First-principles data

Calculations on Fe substituting for Ga (6-fold site) in beta-Ga2O3 [C2/m] (1 in 16) with r²SCAN yield a lattice constant a of 12.28 angstrom, a lattice parameter b of 3.043 angstrom, a cell parameter along the c axis of 5.814 angstrom, an average nearest-neighbor distance at the 6-coordinate dopant site of 2.035 angstrom and a ΔV$_{atom}$/V$_{atom}$ of 0.462 %. Calculations on GaNiO$_3$ [R$\bar{3}$] with PBEsol yield a cell volume per atom of 9.3 Å³/atom. Calculations on the (010) surface of Hf2CuGe [P21/m] (3.7 Å film) with HSE06 yield an electron work function of 3.43 eV. With PBEsol, we obtain for a SnIrU(10$\bar{1}$0) slab [P$\bar{6}$2m] (film 6.3 angstroms in thickness) a magnetic moment per atom of 0.72 Bohr magnetons per atom.